Calculated properties

rev-vdW-DF2 predicts that RhCl₃* + B* → RhCl₂* + BCl* on Rh(111) predosed to 23.8 B per nm² (periodic surface cell of 1.01 square nanometres) (remark: this method missed its lab check on clean surfaces' barriers; the layer has a lower arrangement that the search missed; the barrier may be too high, as the path starts above the reactants' lowest state; the surface itself rearranges; the layer rearranges into a lower form than its reference; the clean surface's value is doubtful) has an E_TS(covered) − E_TS(clean), both relative to the gas phase of -0.46 eV.
rev-vdW-DF2 predicts that the reaction Ir(EtCp)(cod)* → Ir(EtCp)* + cod* on Ir(111) precovered with 3.7 NH per nm² (1.61 nm² cell, cod: 1,5-cyclooctadiene) (remark: this method missed its lab check on clean surfaces' barriers; the layer has a lower arrangement that the search missed; the search may have missed a lower arrangement of the layer; only an estimate, as no saddle converged; it binds differently on the clean surface; DFT didn't follow the whole path; the clean surface's value is doubtful) has an E_TS(covered) − E_TS(clean), both relative to the gas phase of 0.75 eV.
RPBE//rev-vdW-DF2 gives the reaction Ni(CH2CHCH2)(Cp)* → Ni(CH2CHCH)(Cp)* + H* on Ni-terminated δ-Ni2Si(100) (axes b < a < c) precovered with 1.9 CH2CHCH2 per nm² (1.05 nm² cell) (remark: the layer rearranges into a higher form than its reference, and a lower one may exist; it binds differently on the clean surface) an E_TS(covered) − E_TS(clean), both relative to the gas phase of 1.95 eV.
optB88-vdW//rev-vdW-DF2 predicts that cleavage of Si₂Cl₆* to 2 SiCl₃* on Si-terminated Mo₃Si(110) at 3.0 CO nm⁻² precoverage (periodic surface cell of 1.35 square nanometres) (remark: the same calculation in rev-vdW-DF2 missed its lab check on clean surfaces' barriers; DFT didn't follow the whole path; it binds differently on the clean surface; the clean surface's value is doubtful) has an E_TS(covered) − E_TS(clean), both relative to the gas phase of 0.23 eV.
RPBE//rev-vdW-DF2 gives the reaction Mo(PhEt)2* → Mo(PhEt)* + PhEt* on Mo(321) precovered with 9.0 NH per nm² (1.67 nm² cell, PhEt: ethylbenzene) (remark: the saddle has no imaginary mode on a rigid slab; the layer rearranges into a higher form than its reference, and a lower one may exist; the search may have missed a lower arrangement of the layer; getting through the layer probably has a higher barrier; it binds differently on the clean surface) an E_TS(covered) − E_TS(clean), both relative to the gas phase of 5.41 eV.
rev-vdW-DF2 gives TiBr₄* → TiBr₃* + Br* on H-precovered, Al-terminated Al₃Ti(110) (17.1 H/nm²) (periodic surface cell of 1.4 square nanometres) (remark: this method missed its lab check on clean surfaces' barriers; the layer rearranges into a higher form than its reference, and a lower one may exist; the search may have missed a lower arrangement of the layer; it binds differently on the clean surface; the clean surface's value is doubtful) an E_TS(covered) − E_TS(clean), both relative to the gas phase of 1.30 eV.
r2SCAN+rVV10//rev-vdW-DF2 gives the reaction SiH3CH3* → SiH2CH3* + H* on Si-terminated MnP-type RhSi(011) (axes b < a < c) precovered with 8.8 CH3 per nm² (1.58 nm² cell) (remark: the same calculation in rev-vdW-DF2 missed its lab check on clean surfaces' barriers; the layer has a lower arrangement that the search missed; the barrier may be too high, as the path starts above the reactants' lowest state; counts from the reactant's rearranged layer; the top may be too high, as its layer is in a higher form than the reactant's; the search may have missed a lower arrangement of the layer; it binds differently on the clean surface) an E_TS(covered) − E_TS(clean), both relative to the gas phase of 1.47 eV.
rev-vdW-DF2 gives the reaction HCOOH* → HCOO* + H* on Ru(0001) precovered with 1.3 (Cp) per nm² (1.59 nm² cell) (remark: this method missed its lab check on clean surfaces' barriers; the clean surface's cell may differ in width) an E_TS(covered) − E_TS(clean), both relative to the gas phase of -0.12 eV.
rev-vdW-DF2 gives the reaction Sc(Me-amd)3* → Sc(CH3NC(CH3)NCH2)(Me-amd)2* + H* on Al/Sc-terminated Al3Sc(111) precovered with 6.9 H per nm² (2.03 nm² cell, Me-amd: N,N'-dimethylacetamidinate) (remark: this method missed its lab check on clean surfaces' barriers; the layer rearranges into a higher form than its reference, and a lower one may exist; the search may have missed a lower arrangement of the layer; it binds differently on the clean surface) an E_TS(covered) − E_TS(clean), both relative to the gas phase of 0.86 eV.
RPBE//rev-vdW-DF2 predicts that SiH₃CH₃* → CH₃* + SiH₃* on Si-terminated NbSi₂(101̄2) with 7.8 CH₃O nm⁻² preadsorbed (periodic surface cell of 1.53 square nanometres) (remark: the surface itself rearranges; the layer rearranges into a higher form than its reference, and a lower one may exist; the clean surface was searched harder than the layer; only an estimate, as no saddle converged; it binds differently on the clean surface) has an E_TS(covered) − E_TS(clean), both relative to the gas phase of 2.46 eV.
optB88-vdW//rev-vdW-DF2 predicts that the reaction Ni(CH2CHCH2)(Cp)* → Ni(Cp)* + CH2CHCH2* on Si-terminated NiSi2(111) precovered with 15.6 Ni per nm² (1.15 nm² cell) (remark: the same calculation in rev-vdW-DF2 missed its lab check on clean surfaces' barriers; DFT didn't follow the whole path; it binds differently on the clean surface) has an E_TS(covered) − E_TS(clean), both relative to the gas phase of -0.10 eV.
rev-vdW-DF2 predicts that Si₂Cl₆(ads) → SiCl₂SiCl₃(ads) + Cl(ads) on MoSi₂(112) (tetragonal, Si termination, I precoverage 4.8 nm⁻²) (periodic surface cell of 1.24 square nanometres) (remark: this method missed its lab check on clean surfaces' barriers; the barrier may be too high, as the path starts above the reactants' lowest state; the surface itself rearranges; the layer rearranges into a higher form than its reference, and a lower one may exist; the clean surface's value is doubtful; it binds differently on the clean surface) has an E_TS(covered) − E_TS(clean), both relative to the gas phase of 1.77 eV.
r2SCAN+rVV10//rev-vdW-DF2 gives the reaction Pt(CH3)3(Cp)* → Pt(CH3)3* + (Cp)* on Si-terminated PtSi(011) (axes b < a < c) precovered with 5.7 Cl per nm² (1.58 nm² cell) (remark: the same calculation in rev-vdW-DF2 missed its lab check on clean surfaces' barriers; the surface itself rearranges; the layer rearranges into a higher form than its reference, and a lower one may exist; the clean surface's value is doubtful; DFT didn't follow the whole path; it binds differently on the clean surface) an E_TS(covered) − E_TS(clean), both relative to the gas phase of 0.96 eV.
optB88-vdW//rev-vdW-DF2 gives the reaction Ti(CH3CH(CH3)O)4* → Ti(CH3CH(CH3)O)3(CH3C(CH3)O)* + H* on Si-terminated C54-TiSi2(111) precovered with 2.8 CH3CH(CH3)O per nm² (periodic surface cell of 1.82 square nanometres) (remark: the same calculation in rev-vdW-DF2 missed its lab check on clean surfaces' barriers; the surface itself rearranges; the search may have missed a lower arrangement of the layer; it binds differently on the clean surface) an E_TS(covered) − E_TS(clean), both relative to the gas phase of 1.21 eV.
RPBE//rev-vdW-DF2 predicts that the reaction Al(CH3CH(CH2)CH3)3* → Al(CH3CH(CH2)CH3)2* + CH3CH(CH2)CH3* on Al/Ni-terminated NiAl(110) precovered with 3.0 (EtCp) per nm² (periodic surface cell of 1.64 square nanometres) (remark: only an estimate, as no saddle converged; it binds differently on the clean surface) has an E_TS(covered) − E_TS(clean), both relative to the gas phase of 3.43 eV.
RPBE//rev-vdW-DF2 gives SiH₂Cl₂* → SiH₂Cl* + Cl* on Co-precovered, Si-terminated CoSi₂(111) (5.4 Co/nm²) (periodic surface cell of 1.12 square nanometres) (remark: the barrier may be far too high, as the path may not begin at the reactant's lowest pose; the program warned about an electronic state; the clean surface was searched harder than the layer; it binds differently on the clean surface) an E_TS(covered) − E_TS(clean), both relative to the gas phase of -0.82 eV.
RPBE//rev-vdW-DF2 predicts that the SiH₃CH₃* → CH₃* + SiH₃* step on a mixed Ni/Si-terminated NiSi(111) slab carrying 1.7 co-adsorbed CH₂CHCH₂ per nm² (periodic surface cell of 1.16 square nanometres) (remark: the clean surface was searched harder than the layer; it binds differently on the clean surface) has an E_TS(covered) − E_TS(clean), both relative to the gas phase of -0.14 eV.
r2SCAN+rVV10//rev-vdW-DF2 gives the reaction Si3H8* → SiH3SiH2SiH2* + H* on Ru/Si-terminated CsCl-type RuSi(110) precovered with 12.3 O per nm² (0.97 nm² cell) (remark: the same calculation in rev-vdW-DF2 missed its lab check on clean surfaces' barriers; the layer has a lower arrangement that the search missed; the surface itself rearranges; counts from the reactant's rearranged layer; the search may have missed a lower arrangement of the layer; may include a further rebuilding of the surface; the clean surface was searched harder than the layer; it binds differently on the clean surface) an E_TS(covered) − E_TS(clean), both relative to the gas phase of 3.55 eV.
RPBE//rev-vdW-DF2 gives H₂* dissociation to 2 H* on TaSi₂(101̄2) (Si-terminated, 5.2 Cl/nm² precoverage) (periodic surface cell of 1.53 square nanometres) (remark: the clean surface's value is doubtful; it binds differently on the clean surface) an E_TS(covered) − E_TS(clean), both relative to the gas phase of -0.48 eV.